Computed values

Q: What does r2SCAN meta-GGA give for Hf2TiC2 (space group Pmmn)?
A: The EFG Vzz (Ti) is 5.19 ×10²¹ V/m², the asymmetry parameter of the electric field gradient at Ti is 0.37, the Ti quadrupolar coupling constant CQ (absolute value) is 31.0 MHz and the highest nuclear quadrupole resonance frequency of titanium is 6.56 MHz.